| compound | space group | system | experiment | functional | remark | result |
|---|---|---|---|---|---|---|
| CoNiAs | F-43m | - | - | r²SCAN+SOC | - | near-Fermi-level density of states (DOS, window half-width ≈ 0.2 eV) 0.744 states/eV per atom |
| AlB2-type TaB2 | P6/mmm | +3.6% uniaxial strain along [11-20] | - | WC | - | near-Fermi-level density of states (DOS, window half-width ≈ 0.2 eV) 0.330 states/eV per atom; average Fermi velocity 8.636 10⁵ m/s; energy relative to the unstrained structure 16.81 meV atom⁻¹; uniaxial normal stress (compression negative) 16.42 GPa |
| Zr2PtNi | P21/m | - | - | DFT (PBEsol) | - | near-Fermi-level density of states (DOS, window half-width ≈ 0.2 eV) 0.608 states/eV per atom |
| ordered In$_{0.6}$Ga$_{0.4}$As$_{0.2}$Sb$_{0.8}$ | R3m | +0.5% (0001) biaxial strain | - | DFT (PBEsol) | - | near-Fermi-level density of states (DOS, window half-width ≈ 0.2 eV) 0.045 states/eV per atom; energy relative to the unstrained structure 0.427 meV atom⁻¹; mean in-plane normal stress in the tension-positive convention 0.479 GPa |
| ordered Sn$_{0.4}$Ge$_{0.3}$Si$_{0.3}$ | Imm2 | -3% (001) biaxial strain | - | r2SCAN meta-GGA | - | near-Fermi-level density of states (DOS, window half-width ≈ 0.2 eV) 0.053 states/eV per atom; energy relative to the unstrained structure 18.19 meV atom⁻¹; mean in-plane normal stress in the tension-positive convention -3.694 GPa |
| Nb$_{2}$V$_{3}$Fe | R$\bar{3}$m | +1.6% (0001) biaxial strain | - | r2SCAN meta-GGA | - | near-Fermi-level density of states (DOS, window half-width ≈ 0.2 eV) 0.808 states/eV per atom; energy relative to the unstrained structure 5.471 meV atom⁻¹; mean in-plane normal stress in the tension-positive convention 3.927 GPa |
| Sr2Os4GeP3 | Amm2 | - | - | DFT (PBEsol) | - | near-Fermi-level density of states (DOS, window half-width ≈ 0.2 eV) 0.382 states/eV per atom |
| MnCuZn$_{6}$ | P4/mmm | +1% (001) biaxial strain | - | PBEsol+SOC | - | near-Fermi-level density of states (DOS, window half-width ≈ 0.2 eV) 0.332 states/eV per atom; largest on-site spin moment 2.979 μ_B; magnitude of the largest atomic orbital magnetic moment 0.012 μ_B |
| Mg$_{4}$Pt$_{3}$Hg | P4/mmm | - | - | AM05 | - | near-Fermi-level density of states (DOS, window half-width ≈ 0.2 eV) 0.298 states/eV per atom |
| Au$_{4}$B | R$\bar{3}$m | - | - | SCAN | - | near-Fermi-level density of states (DOS, window half-width ≈ 0.2 eV) 0.317 states/eV per atom |
| La$_{2}$Pt$_{3}$Ag$_{3}$ | Amm2 | - | - | r2SCAN meta-GGA | - | near-Fermi-level density of states (DOS, window half-width ≈ 0.2 eV) 0.458 states/eV per atom |
| PbZn$_{2}$SnTe$_{4}$ | Pmmm | - | - | revTPSS | doubtful: the average over energy may be far from the value at the Fermi level itself, and can even change the other way | near-Fermi-level density of states (DOS, window half-width ≈ 0.2 eV) 0.263 states/eV per atom |
| Ba$_{2}$MgAgAl$_{4}$ | C2/m | +0.8% [010] uniaxial strain | - | HSE06 hybrid DFT | - | near-Fermi-level density of states (DOS, window half-width ≈ 0.2 eV) 0.496 states/eV per atom; energy relative to the unstrained structure 0.330 meV atom⁻¹; uniaxial normal stress (compression negative) 0.467 GPa |
| Lu4AsTe3 | Cmmm | at 0.5 GPa | - | DFT (PBEsol) | - | near-Fermi-level density of states (DOS, window half-width ≈ 0.2 eV) 0.387 states/eV per atom |
| Ag$_{2}$S$_{3}$ | R$\bar{3}$m | pressure: 2.5 GPa | - | HISS | - | near-Fermi-level density of states (DOS, window half-width ≈ 0.2 eV) 0.288 states/eV per atom |
| Ga$_{2}$SeTe$_{2}$ | R$\bar{3}$m | - | - | DFT-LDA | - | near-Fermi-level density of states (DOS, window half-width ≈ 0.2 eV) 0.403 states/eV per atom; G$_{H}$ 14.55 GPa; Young's modulus (Voigt–Reuss–Hill average) 39.75 GPa; elastic stiffness constant C$_{11}$ 85.59 GPa; elastic stiffness constant C$_{12}$ 42.34 GPa; elastic stiffness constant C$_{13}$ 39.71 GPa |
| AuLa3N3 | P4/mmm | - | - | DFT (PBEsol) | - | near-Fermi-level density of states (DOS, window half-width ≈ 0.2 eV) 0.265 states/eV per atom |
| AuHg$_{4}$ | I4/m | - | - | BEEF-vdW | - | near-Fermi-level density of states (DOS, window half-width ≈ 0.2 eV) 0.265 states/eV per atom |
| SrAg$_{4}$Zn | P$\bar{6}$m2 | - | - | WC | doubtful | near-Fermi-level density of states (DOS, window half-width ≈ 0.2 eV) 0.457 states/eV per atom |
| D03 Mn$_{3}$Ga | Fm$\bar{3}$m | pressure: 4 GPa | Mn3Ga (D0_22, I4/mmm) at ambient pressure: ordered moment 3.29 μB (for Mn, 2b site, total magnitude, tilted 21 deg from c-axis, neutron diffraction) | BEEF-vdW | - | near-Fermi-level density of states (DOS, window half-width ≈ 0.2 eV) 1.073 states/eV per atom; average Fermi velocity 1.456 10⁵ m/s; spin polarization ratio near the Fermi energy 47.39 %; largest on-site spin moment 2.592 μ_B |
| Fe$_{5}$Co$_{2}$Pt | R3m | constrained to the Fe$_{5}$Co$_{2}$Ni lattice | - | HSE06 hybrid DFT | - | near-Fermi-level density of states (DOS, window half-width ≈ 0.2 eV) 0.306 states/eV per atom; spin polarization ratio near the Fermi energy -25.55 %; largest on-site spin moment 3.304 μ_B |
| Sc$_{2}$Ni$_{2}$Zn | Immm | (010) in-plane biaxial strain of -2.25%, no out-of-plane cell relaxation | - | DFT (PBEsol) | - | near-Fermi-level density of states (DOS, window half-width ≈ 0.2 eV) 0.627 states/eV per atom; energy relative to the unstrained structure 14.17 meV atom⁻¹; mean in-plane normal stress in the tension-positive convention -6.616 GPa |
| ZrCo$_{2}$P$_{2}$ | I4/mmm | - | - | optPBE-vdW | - | near-Fermi-level density of states (DOS, window half-width ≈ 0.2 eV) 0.468 states/eV per atom; spin polarization ratio near the Fermi energy -4.84 %; largest on-site spin moment 0.518 μ_B; magnetocrystalline anisotropy per atom (positive favours an easy axis over an easy plane) 0.033 meV atom⁻¹; magnetocrystalline anisotropy energy density (positive for an easy axis) 0.411 MJ/m³; orbital magnetic moment of the most magnetic element 0.021 μ_B |
| ThCr2Si2-type BaNi$_{2}$As$_{2}$ | - | - | - | AM05 | - | near-Fermi-level density of states (DOS, window half-width ≈ 0.2 eV) 0.751 states/eV per atom |